DFT-LDA run on AlCu in Pm-3m, no. 221 (remark: doubtful: it includes the strain energy of another functional's geometry) finished: energy difference ΔE with respect to the P-1 phase = 77.57 meV atom⁻¹
r2SCAN meta-GGA run on Al2SiO5 in C2/c, no. 15 (remark: doubtful: it includes the strain energy of another functional's geometry) finished: energy difference ΔE with respect to the P-1 phase = 83.33 meV atom⁻¹